| Compound | Space group | Method | Result |
|---|---|---|---|
| β-ferrous molybdate | C2/m | r2SCAN+U shifted to the HSE06 gap | index of refraction at 589 nm for light polarized perpendicular to the ab-plane 2.24; refractive index for 589 nm light polarised parallel to the a-axis 2.27; b-axis refractive index at 589 nm 2.30 |
| Ag1 Ba2 Ge4 Zn3 | P-4m2 | DFT-r2SCAN | number of electrons in occupied 4s states per Ge atom 1.7; centre of gravity of the occupied Ge 4s states with respect to the Fermi energy -8.18 eV; number of electrons in occupied 4p states per Ge atom 3.6; centre of gravity of the occupied Ge 4p states with respect to the Fermi energy -2.39 eV |
| Sc1 Sn6 V6 | P6/mmm | DFT-r2SCAN | real dielectric function ε1(633 nm) 1.4; imaginary part of the dielectric constant at a wavelength of 633 nm 17 |
| F8 Mn1 Sb2 | C2/m | r2SCAN+U+rVV10 | atomic volume 14.6 A^3/atom |
| Ba2 Bi1 O6 Sr1 | P21/c | DFT-r2SCAN | magnitude of CQ(Sr) 13.9 MHz; highest zero-field quadrupole resonance frequency of the Sr nuclei 2.22 MHz; electric field gradient Vzz at Bi -5.65 ×10²¹ V/m²; bismuth electric field gradient (EFG) asymmetry parameter 0.60; magnitude of CQ(Bi) 57.6 MHz; highest zero-field quadrupole resonance frequency of the Bi nuclei 9.32 MHz |
| As2 Co1 Hf2 | P63/mmc | DFT-r2SCAN | electric field gradient Vzz at Hf -4.85 ×10²¹ V/m²; hafnium electric field gradient (EFG) asymmetry parameter 0.00; magnitude of CQ(Hf) 395 MHz; highest zero-field quadrupole resonance frequency of the Hf nuclei 84.7 MHz; electric field gradient Vzz at Co 6.37 ×10²¹ V/m²; cobalt electric field gradient (EFG) asymmetry parameter 0.00 |
| Cu1 F12 V2 | P-1 | r2SCAN+rVV10 | conduction-band effective mass 14.00 mₑ |
| Mn1 Pt6 Sc1 | P4/mmm | DFT-r2SCAN | K0 222 GPa |
| La2CuInS5 | Cmc21 | DFT-r2SCAN | shear modulus 37.4 GPa; Young modulus 97.6 GPa; Poisson's coefficient ν 0.31; volumetric mass density 5.29 g/cm³; K 83.4 GPa; A^U 0.13 |
| C24H38Cu4I6N4O4 | P-1 | r2SCAN+rVV10 | number of electrons in occupied 2p states per C atom 2.6; centre of gravity of the occupied C 2p states with respect to the top of the valence band -6.87 eV; number of electrons in occupied 2p states per O atom 4.2; centre of gravity of the occupied O 2p states with respect to the top of the valence band -5.39 eV; number of electrons in occupied 5p states per I atom 5.5; centre of gravity of the occupied I 5p states with respect to the top of the valence band -2.50 eV |
| Au1 Ga1 Pd1 | P-62m | DFT-r2SCAN | number of electrons in occupied 4d states per Pd atom 9.3; centre of gravity of the occupied Pd 4d states with respect to the Fermi energy -3.22 eV; number of electrons in occupied 5d states per Au atom 9.6; centre of gravity of the occupied Au 5d states with respect to the Fermi energy -4.87 eV; number of electrons in occupied 4s states per Ga atom 1.3; centre of gravity of the occupied Ga 4s states with respect to the Fermi energy -7.02 eV |
| Ca3Zn3Te2O12 | Ia-3d | DFT-r2SCAN | magnitude of CQ(O) 6.90 MHz; highest zero-field quadrupole resonance frequency of the O nuclei 2.02 MHz |
| In1 La1 Sr2 | P4mm | DFT-r2SCAN | net magnetic moment μ 0.27 Bohr magnetons per atom |
| Ba1 Cu1 Ga1 Ir1 | R3m | DFT-r2SCAN | unscreened Drude plasma frequency ħω_p 4.34 eV; minimum Drude plasma frequency over polarization directions 2.23 eV; lowest plasmon frequency 11.15 eV; −Re(ε)/Im(ε) at a wavelength of 633 nm 0.24; solar-weighted absorptance of an optically thick sample 44 %; VLT (10 nm film) 35 % |
| Mg1 O8 S2 Tl1 | R-3 | DFT-r2SCAN | magnitude of the Tl spin magnetic moment with spin-orbit coupling 0.21 μB |
| Fe1 Li4 O6 Sb1 | C2 | r2SCAN+U shifted to the HSE06 gap | direct absorption onset at α = 1 μm⁻¹ 3.93 eV; calculated absorption onset energy minus bandgap 0.11 eV; direct absorption onset at α = 10 μm⁻¹ 4.83 eV; direct-transition absorption coefficient α(589 nm) 0.00 per μm; ideal solar cell efficiency for a 0.5 μm thick absorber with direct absorption only 0.1 % |
| Zr4FeAl | P4/mcc | DFT-r2SCAN | average QTAIM charge of Zr 0.73 e; average QTAIM charge of Fe -1.61 e; average QTAIM charge of Al -1.29 e |
| dipotassium pentaselenide (K2Se5) | C2/m | r2SCAN+rVV10 shifted to the HSE06 gap | calculated absorption onset energy minus bandgap 0.41 eV; direct absorption onset at α = 10 μm⁻¹ 1.91 eV; ideal solar cell efficiency for a 0.5 μm thick absorber with direct absorption only 19.8 % |
| AgHg2InS4 | Cm | r2SCAN+rVV10 | CIE 1976 lightness 56; a* value -1; b* coordinate in CIELAB colour space -2; metric chroma C*ab 3 |
| NiMnSe2 | P-3m1 | DFT-r2SCAN | m* of holes parallel to the (001) plane 0.73 mₑ; hole effective mass along the c axis 0.44 mₑ |
| Bi1 Ca5 Zn2 | I4/mcm | DFT-r2SCAN | electric field gradient Vzz at Zn -1.77 ×10²¹ V/m²; zinc electric field gradient (EFG) asymmetry parameter 0.42; magnitude of CQ(Zn) 5.24 MHz; highest zero-field quadrupole resonance frequency of the Zn nuclei 1.52 MHz; electric field gradient Vzz at Bi 8.07 ×10²¹ V/m²; bismuth electric field gradient (EFG) asymmetry parameter 0.00 |
| Tl2Cd3Cl8 | C2/m | r2SCAN+rVV10 | average QTAIM atomic volume of Tl 32.8 Å^3; average QTAIM atomic volume of Cd 15.9 Å^3; average QTAIM atomic volume of Cl 31.0 Å^3 |
| Ir1 La6 Rh2 Ru1 | R3 | DFT-r2SCAN | electric field gradient Vzz at Ru -5.74 ×10²¹ V/m²; ruthenium electric field gradient (EFG) asymmetry parameter 0.00; magnitude of CQ(Ru) 63.9 MHz; highest zero-field quadrupole resonance frequency of the Ru nuclei 19.2 MHz |
| Pd1 Pt4 Sb3 Sr2 | P-4m2 | DFT-r2SCAN | 450 nm reflectance 48 %; 550 nm reflectance 46 %; 633 nm reflectance 51 %; 650 nm reflectance 50 % |
| La1 Na2 O6 Pu1 | P21/c | DFT-r2SCAN | me* (6° from c*) 12 mₑ; me* along b 13 mₑ; electron effective mass in a direction tilted 6 degrees from the a axis 16 mₑ |
| Pt8 Sc1 | I4/mmm | DFT-r2SCAN | mean interband ε″ (800–2500 nm) 55 |
| F5 In3 O2 | Pnma | DFT-r2SCAN | elastic tensor component C11 246 GPa; elastic tensor component C12 78.9 GPa; elastic tensor component C13 102 GPa; elastic tensor component C22 172 GPa; elastic tensor component C23 76.9 GPa; elastic tensor component C33 196 GPa |
| Ag1 Ca2 Zn1 | Amm2 | DFT-r2SCAN | CIE 1976 lightness 87; a* value -1; b* coordinate in CIELAB colour space 4; metric chroma C*ab 4 |
| La2O3 | R-3 | DFT-r2SCAN | number of electrons in occupied 5d states per La atom 1.1; centre of gravity of the occupied La 5d states with respect to the top of the valence band -1.66 eV; number of electrons in occupied 4f states per La atom 0.2; centre of gravity of the occupied La 4f states with respect to the top of the valence band -0.83 eV; number of electrons in occupied 2p states per O atom 4.8; centre of gravity of the occupied O 2p states with respect to the top of the valence band -1.15 eV |
| Ag1 Au1 Cu1 Mg3 Y3 | P-6 | DFT-r2SCAN | K0 67 GPa |
| Al1 Cu1 La2 | Imm2 | DFT-r2SCAN | orbital-resolved DOS at EF for La 5d (eV⁻¹ per La atom) 1.04; orbital-resolved DOS at EF for La 4f (eV⁻¹ per La atom) 0.14; orbital-resolved DOS at EF for Cu 3d (eV⁻¹ per Cu atom) 0.13; orbital-resolved DOS at EF for Al 3p (eV⁻¹ per Al atom) 0.41 |
| Ag4 Mg1 | C2/m | DFT-r2SCAN | number of electrons in occupied 4d states per Ag atom 9.9; centre of gravity of the occupied Ag 4d states with respect to the Fermi energy -4.95 eV |